Calculated properties

P21/c HfO₂ with 6.25% of the cations replaced by Lu, charge-balanced by O vacancies at 1.56% site concentration, lattice-matched to the polar phase's (001) plane under +2% biaxial strain, own minimum-energy orientation, cation disorder from a single Hf₃₀Lu₂O₆₃ SQS | r²SCAN+rVV10 | effective coordination number (ECN) of Lu 6.3 | mean interatomic distance from Lu to its bonded neighbors 2.197 Å | effective coordination number (ECN) of Hf 6.6 | mean interatomic distance from Hf to its bonded neighbors 2.123 Å | effective coordination number (ECN) of O 3.4 | mean interatomic distance from O to its bonded neighbors 2.128 Å